First-principles data

When As on P's site at the P core of the 90° Shockley partial in indium phosphide (F-43m) (Burgers vector 1/6⟨112⟩, line along ⟨110⟩, glide plane (111), core structure: glide set, with the double-period reconstruction, one defect per 16.7 Å of line) is calculated with r²SCAN, the nearest-neighbor distance of As at the dislocation core, charge state 0 is 2.65 angstrom, the Löwdin charge on As at the dislocation core in charge state 0 is -0.27 e, the lowest-energy site to core center distance (q = 0) is 3.4 angstrom and the excess Voronoi volume of its most stable site in the clean dislocation core, for charge state 0 is 5.4 %.